First-principles data

formula, system, functional, remark, result
vacant O site near the boundary between non-crystalline La2O3 and non-crystalline HfO2, "site in the amorphous La2O3 film, 0.4 Å off interface 2, bonds to 1 hafnium and 3 lanthanum", DFT-HSE06, one site in one model; this method missed its lab check, "Fermi-contact term A_iso for Hf-177, atom of highest spin density, q = +1 189.5 MHz"
near-interface H_i at the GaN(0001)/HfO2 interface, "4.6 Å from interface 2 into the amorphous HfO2 layer, N-polar GaN(000-1) in contact with a-HfO2, +1 charge state bonded to 1 O, -1 charge state bonded to 3 Hf", DFT-HSE06, "one site in one model; the H stays a proton, with its electrons on the stack's own atoms; this method missed its lab check", "Fermi-contact term A_iso for Hf-177, atom of highest spin density, q = 0 99.5 MHz"
O vacancy near an interface of the HfO2/SiO2/Si(001) stack, "4.6 Å deep in a-HfO2, measured from interface 3, the 2nd SiO2/HfO2 interface, 3-fold Hf-coordinated site", DFT-HSE06, one site in one model; this method missed its lab check, "Fermi-contact term A_iso for Hf-177, atom of highest spin density, q = +1 365.5 MHz"